{"compound": "GaN(101̄0) terminated by one NH₂ per top Ga and one H per top N, loaded with 8.1 HCl/nm²", "system": "0.99 nm² surface cell", "method": "r2SCAN+rVV10", "number of broken back bonds per cell": 0}
{"compound": "initially bare CoSi2(111), ending in a Si-Co-Si trilayer, after adsorbing 12.8 N per nm²", "system": "1.10 nm² cell", "method": "r2SCAN+rVV10", "remark": "a rebuilt layer, which a real surface needn't reach", "number of broken back bonds per cell": 43}
{"compound": "initially bare rutile SnO2(110), after adsorbing 1.6 H per nm²", "system": "1.29 nm² cell", "method": "r2SCAN+rVV10", "remark": "electrons probably enter the slab's conduction band, so it's sensitive to the cell and method; sensitive to the slab's thickness", "number of broken back bonds per cell": 0}
{"compound": "initially bare bixbyite Y2O3(111), after adsorbing 0.5 HBr per nm²", "system": "1.94 nm² cell", "method": "r2SCAN+rVV10", "number of broken back bonds per cell": 0}
{"compound": "rhodium (111) surface, bare before adsorption, with 5.4 × 10¹⁴ S atoms/cm² adsorbed", "system": "0.75 nm² surface cell", "method": "r2SCAN+rVV10", "remark": "r2SCAN+rVV10's magnetism here may be an artefact", "number of broken back bonds per cell": 0}
{"compound": "germanium (110) surface, fully hydrogen-terminated with one H per top Ge atom, after adsorbing 0.7 HCl per nm²", "system": "1.36 nm² surface cell", "method": "r2SCAN+rVV10", "remark": "a rebuilt layer, which a real surface needn't reach", "number of broken back bonds per cell": 1}
{"compound": "hydroxylated monoclinic ZrO₂(001) with a bridging OH coverage of 7.5 per nm², in which 1.9 OH per nm² have been replaced by Cl", "system": "1.07 nm² surface cell", "method": "r2SCAN+rVV10", "number of broken back bonds per cell": 0}
{"compound": "(101) face of fluorinated anatase TiO₂ (terminal F: 5.2 per nm², bridging F: 5.2 per nm²) after 2.6 O per nm² were each replaced by 2 F atoms", "system": "1.16 nm² surface cell", "method": "r2SCAN+rVV10", "remark": "a rebuilt layer, which a real surface needn't reach", "number of broken back bonds per cell": 4}
{"compound": "palladium (111) surface, bare before adsorption, with 3.8 × 10¹⁴ Cl atoms/cm² adsorbed", "system": "0.79 nm² surface cell", "method": "r2SCAN+rVV10", "remark": "its electronic state is in doubt; r2SCAN+rVV10's magnetism here may be an artefact", "number of broken back bonds per cell": 0}
{"compound": "ZrN (100) surface, bare before adsorption, with 1.2 × 10¹⁴ H atoms/cm² adsorbed", "system": "0.84 nm² surface cell", "method": "r2SCAN+rVV10", "number of broken back bonds per cell": 0}
{"compound": "4H-SiC(0001), with one H on each top Si atom, after replacing 3.1 H per nm² by I", "system": "0.98 nm² cell", "method": "r2SCAN+rVV10", "remark": "on the hexagonally stacked one of this polytype's two terraces", "number of broken back bonds per cell": 0}